First-principles data

Ti₂BC (Cmcm)
functional: r2SCAN
shortest B–B bond length: 1.80 Å
Ti–C nearest-neighbor distance: 2.07 Å

Rb₂CeScS₄ (P2/m)
functional: r2SCAN+rVV10 shifted to the HSE06 gap
refractive index n for 589 nm light polarised normal to (001): 2.04
index of refraction along b at a wavelength of 589 nm: 2.18
refractive index n along [100] at λ = 589 nm: 2.18

LiBaIrF₆ (P312)
functional: r2SCAN
formation energy from the elements: -2.8 eV/atom

antimony telluroiodide (C2/m)
functional: r2SCAN+rVV10
average Bader charge of Sb: 0.72 e
average Bader charge of Te: -0.27 e
average Bader charge of I: -0.45 e

SrLaAgTeSe₂ (Cmcm)
functional: r2SCAN+rVV10
remark: elastically unstable
C11: 94.7 GPa
C12: 27.5 GPa
C13: 15.1 GPa
C22: 52.9 GPa
C23: 22.5 GPa
C33: 67.1 GPa

SrLaAgSi₃ (Fmmm)
functional: r2SCAN
real part of the relative permittivity at 633 nm: 12
optical dielectric constant (imaginary part, 633 nm): 15

Zr2ZnSi (Amm2)
functional: r2SCAN
4d-projected electron count per Zr site in the occupied bands: 3.2
centre of gravity of the occupied Zr 4d states with respect to the Fermi energy: -1.65 eV
3d-projected electron count per Zn site in the occupied bands: 9.9
centre of gravity of the occupied Zn 3d states with respect to the Fermi energy: -7.34 eV
3p-projected electron count per Si site in the occupied bands: 3.3
centre of gravity of the occupied Si 3p states with respect to the Fermi energy: -2.82 eV

CsNaMgTe₂ (C2/m)
functional: r2SCAN + spin-orbit coupling
valence-band spin splitting: 0.00 meV
valence-band spin-splitting strength α_v: 0.00 eV Å
conduction band spin-splitting energy: 0.00 meV
spin-splitting parameter α of the conduction band: 0.00 eV Å

C₁₉H₁₆AuClN₂ (Cc)
functional: r2SCAN+rVV10
2p-projected electron count per C site in the occupied bands: 2.8
barycentre of the filled part of the C 2p band referenced to the valence band edge E_v: -4.88 eV
3p-projected electron count per Cl site in the occupied bands: 5.6
barycentre of the filled part of the Cl 3p band referenced to the valence band edge E_v: -1.98 eV

Y₃Rh₉Si₂Bi₃ (P-62m)
functional: r2SCAN
Y-site V_zz: 1.45 ×10²¹ V/m²
(V_xx − V_yy)/V_zz at the Y site: 0.60
Si-site V_zz: -2.26 ×10²¹ V/m²
(V_xx − V_yy)/V_zz at the Si site: 0.00
Bi-site V_zz: -5.65 ×10²¹ V/m²
(V_xx − V_yy)/V_zz at the Bi site: 0.72

BaCaAmSbO₆ (C2/c)
functional: r2SCAN
Ba-site V_zz: -8.29 ×10²¹ V/m²
(V_xx − V_yy)/V_zz at the Ba site: 0.83
Ba quadrupolar coupling magnitude: 47.3 MHz
highest pure quadrupole resonance frequency of barium: 26.2 MHz
Ca-site V_zz: -4.49 ×10²¹ V/m²
(V_xx − V_yy)/V_zz at the Ca site: 0.32

Ca₄PtGa (C2/c)
functional: r2SCAN
Ca–Pt nearest-neighbor distance: 2.95 Å
Ca–Ga nearest-neighbor distance: 3.13 Å

Pd₃As₂S₈ (P-3m1)
functional: r2SCAN+rVV10
E above hull: 91 meV atom⁻¹
cohesive energy (E_coh): 3.60 eV/atom
density: 3.93 g/cc

Ca₂La₃Si₃O₁₃ (P6₃/m)
functional: r2SCAN
avg. Bader vol. (Ca): 12.1 Å³
avg. Bader vol. (La): 18.4 Å³
avg. Bader vol. (Si): 2.8 Å³
avg. Bader vol. (O): 15.4 Å³

ZnGe13Si17P (Pm)
functional: r2SCAN
formation energy from the elements: 0.0 eV/atom

CoSc₂IrO₈ (Cmmm)
functional: r2SCAN+U
rigidity modulus: 72.9 GPa
tensile modulus: 192 GPa
Poisson's ratio (μ): 0.32
density: 5.74 g/cc
K: 174 GPa
universal anisotropy factor A_U: 3.1

Ce2Ni3OsSi4 (P-4m2)
functional: r2SCAN
average volume per atom: 16 Å³/atom

Cs₂PtVS₄ (Fddd)
functional: r2SCAN+rVV10
magnetic moment: 0.0 μB per atom

Ca2MgH6 (P-3m1)
functional: r2SCAN
valence-band hole effective mass within the ab plane: 0.94 m_0
effective hole mass along the crystallographic c axis: 0.21 m_0

Ba₂SnS₃F₂ (Pnma)
functional: r2SCAN
C44: 24.4 GPa
C55: 21.5 GPa
C66: 28.7 GPa

Ba₂Mg₃Si₄ (C2/m)
functional: r2SCAN
D(E_F): 0.17 per eV per atom

C₁₀H₂₈N₃₂O₈ (P-1)
functional: r2SCAN+rVV10
average Bader charge of C: 1.42 e
average Bader charge of H: 0.53 e
average Bader charge of O: -0.91 e
average Bader charge of N: -0.68 e

RbPb2BiO4 (C2)
functional: r2SCAN
formation energy from the elements: -1.3 eV/atom

ordered Mg₀.₅Zn₀.₅Al₃ (Amm2)
functional: r2SCAN
remark: metallic, and in good metals electrons carry most of the heat
bulk-to-shear modulus ratio: 2.26
longitudinal wave velocity: 6.36 km s⁻¹
transverse sound velocity: 3.35 km s⁻¹
mean sound speed: 3.75 km s⁻¹
θ_D: 439 K
amorphous limit of the lattice thermal conductivity: 1.1 W/(m K)

CaMg₃Ni₂ (P6/mmm)
functional: r2SCAN
ρλ product along the least favorable axis: 16.6 ×10⁻¹⁶ Ω m²

V₄OF₁₁ (P1)
functional: r2SCAN+U
C11: 74.4 GPa
C12: 42.4 GPa
C13: -34.7 GPa
C22: 105 GPa
C23: -10.9 GPa
C33: 155 GPa

FeCo₂Ga₃ (P4/mmm)
functional: r2SCAN
normalized volume derivative of the magnetic moment, (V/M)(dM/dV): 2.22
K: 153 GPa

CH2ClF (P21)
functional: r2SCAN+rVV10
C46: 0.5 GPa

VNiPt2 (Pmmn)
functional: r2SCAN
optical absorption per unit volume of a small spherical particle in water between 400 and 700 nm: 7.3 μm²/μm³
optical absorption per unit volume of a small spherical particle in water between 700 and 1350 nm: 2.2 μm²/μm³

Cs4HI2Br (P2/m)
functional: r2SCAN + spin-orbit coupling
valence-band spin splitting: 0.00 meV
valence-band spin-splitting strength α_v: 0.00 eV Å
conduction band spin-splitting energy: 0.00 meV
spin-splitting parameter α of the conduction band: 0.00 eV Å

CoNi₉Ga₂ (P4/mmm)
functional: r2SCAN
hyperbolic bandwidth: 0.00 eV
average interband contribution to Im(ε) in the 800–2500 nm range: 65

Tl₅CrBr₈ (Cmmm)
functional: r2SCAN+U+rVV10
average spin moment per Cr atom including induced moments: 3 μB